- cubic palladium monosilicide (space group Pm$\bar{3}$m, #221): PBEsol+DMFT largest lasting moment of a d shell in the paramagnet 0.000 μB, largest instantaneous moment of a d shell 0.748 μB, mass enhancement of the quasiparticles 1.010
- VPtS3Se (space group Pm): PBEsol+DMFT largest lasting moment of a d shell in the paramagnet 1.053 μB, largest instantaneous moment of a d shell 1.933 μB
- trigonal Pt$_{2}$VMo$_{2}$Se$_{10}$ (space group P$\bar{3}$m1, #164): PBEsol+DMFT largest lasting moment of a d shell in the paramagnet 1.198 μB, largest instantaneous moment of a d shell 2.111 μB, mass enhancement of the quasiparticles 1.882
- tetragonal ZrAlFe$_{2}$Ir$_{2}$Ga$_{2}$ (space group P$\bar{4}$m2, #115): PBEsol+DMFT largest lasting moment of a d shell in the paramagnet 0.374 μB, largest instantaneous moment of a d shell 1.725 μB, mass enhancement of the quasiparticles 1.430